Simulation summary

Task: estimate the TASK result for near-interface W_Ga with added H in a-SiO₂/a-InGaZnO₄ (model 2) (2.5 Å from interface 1 on the amorphous InGaZnO₄ side) (remark: one site in one model; the glass itself may hold the carrier; the passivant doesn't stay bonded at the defect; includes a wider rearrangement of the stack; an unsure charge correction; its depth differs with its charge; the same calculation in HSE06 missed its lab check).
Answer: defect level (+4/+2) above E_V of a-InGaZnO₄ 2.17 eV